| Formula | Space group | Case | Theory | Remark | Theoretical energy gap [eV] |
|---|---|---|---|---|---|
| NaZn<sub>4</sub>As<sub>3</sub> | R-3m | -1.6% uniaxial strain along [11-20] | WC | doubtful: the gap is so narrow that the bands may be crossed or inverted | 0.1 |
| K<sub>6</sub>Fe<sub>2</sub>O<sub>5</sub> | Cm | +1.6% uniaxial strain along [001] | PBEsol0 | - | 3.3 |
| RbMgBiCl<sub>6</sub> | P312 | - | HSE06 | - | 5.0 |
| Al<sub>5</sub>PAs<sub>4</sub> | R-3m | +1.2% uniaxial strain along [0001] | MVS | - | 0.0 |
| CaTiPb<sub>2</sub>O<sub>6</sub> | P4mm | - | HSE06 | - | 1.7 |
| NbCo6Cu5 | Cmmm | - | HSE06 | doubtful: it relaxed to a cell whose proportions differ from the given one's by over 8% | 0.0 |
| C<sub>18</sub>H<sub>12</sub>N<sub>2</sub>Se<sub>2</sub> | P-1 | - | HLE17 | - | 0.0 |
| RhMn<sub>3</sub>Ag<sub>2</sub> | Amm2 | - | HSE06 | not the ground state | 0.0 |